First-principles data

According to r2SCAN (VASP), Te_Si at the (4,4) quadruple Shockley stacking fault (4SSF) on (0001) in silicon carbide (SiC) (P6$_{3}$mc, no. 186) (4H structure, stacking in Zhdanov notation toward the Si-polar face, net charge 0, ΔE = E(site) − E(bulk h site)) (remark: not checked against measurements) has a relative defect energy ΔE at a hexagonal (h) site 0.9 Å from the fault mid-plane towards the anion-polar face of -0.155 eV, a segregation energy in a cubic-stacked layer 1.6 Å from the fault centre towards the cation face of -0.143 eV, an E$_{site}$ (cubic stacking, 3.5 Å from the fault midplane toward the anion face) of -0.271 eV, a segregation energy in a cubic-stacked layer 4.1 Å from the fault centre towards the cation face of -0.307 eV and an E$_{site}$ (cubic stacking, 13.5 Å from the fault midplane toward the anion face) of 0.000 eV.